Simulation summary

| Formula | Symmetry | Method | Result |
|---|---|---|---|
| Ba₂Mn₂F₁₁ | P3₂ | r²SCAN+U | average QTAIM atomic volume of Ba 24.2 Å^3; average QTAIM atomic volume of Mn 6.9 Å^3; average QTAIM atomic volume of F 13.9 Å^3 |
| CrNiPt | Imm2 | r²SCAN | average QTAIM atomic volume of Cr 9.9 Å^3; average QTAIM atomic volume of Ni 11.4 Å^3; average QTAIM atomic volume of Pt 17.7 Å^3 |